{"compound": "KMgBiI6", "space_group": "P312", "system": "+0.5% biaxial strain in the (0001) plane", "method": "r²SCAN", "electron effective mass [mₑ]": 1.06}
{"compound": "C2H8N4O3", "space_group": "P21/c", "system": "at 1.5 GPa", "method": "TASK", "remark": "doubtful", "electron effective mass [mₑ]": 4.12}
{"compound": "PF₅ (phosphorus pentafluoride)", "space_group": "P4/n", "method": "rev-vdW-DF2", "electron effective mass [mₑ]": 0.90}
{"compound": "AgBC₄PN₃", "space_group": "R3m", "system": "+2.4% uniaxial deformation along [112̄0], cell otherwise fixed", "method": "r²SCAN", "remark": "doubtful", "electron effective mass [mₑ]": 3.13}
{"compound": "Cu₂NbVO₆", "space_group": "R3", "method": "r²SCAN", "electron effective mass [mₑ]": 2.16}
{"compound": "AgCuBi₂O₂S₂", "space_group": "P4̄m2", "method": "r²SCAN+D3(BJ)", "electron effective mass [mₑ]": 0.28}
{"compound": "ordered HgSe₀.₇₅S₀.₂₅", "space_group": "P1̄", "method": "rev-vdW-DF2", "electron effective mass [mₑ]": 0.28}
{"compound": "Sr2ZrTiO6", "space_group": "P4/mmm", "system": "on the lattice of Ca2ZrTiO6", "method": "AM05+U", "remark": "doubtful", "electron effective mass [mₑ]": 0.70}